First-principles data

Crystal; Case; Functional; Remark; ¹⁷O quadrupole coupling constant (C_Q) [MHz]
low-density amorphous InGaZnO4 (5.24 g/cm³); O atom (bonded to 3 Ga at 1.87 to 1.91 Å), melt-quench model no. 4, without defects; r²SCAN with semicore states; "such values missed their lab check; a learned potential made the glass"; 5.70